1. an α-In2Se3-type monolayer of GaInSeTe2 (Te-Ga-Se-In-Te from the bottom), relaxed from a polar start, fourfold metal below and sixfold above: r²SCAN (remark: not checked against measurements) lattice constant 4.183 Å, thickness between its outer atomic planes 6.70 Å, height of the middle anion above the metals' mean 0.344 Å, out-of-plane 2D polarization (positive upward) -9.8 pC/m, electrostatic potential step (vacuum above minus below) -1.106 V
2. an antiparallel bilayer of Bi2SeTe2 sliding from AbCaB CbAcB to AbCaB AcBaC stacking, sites lettered from the bottom, anions in capitals: optB86b-vdW (remark: not checked against measurements) lattice constant (fixed at the lone layer's) 4.285 Å, change in the electrostatic potential step (vacuum above minus below) -100.9 mV, switchable 2D polarization (half the magnitude of the change in the vertical dipole per area) 0.447 pC/m, 2D elastic constant C11 of one layer 60.7 N/m, 2D elastic constant C12 of one layer 15.3 N/m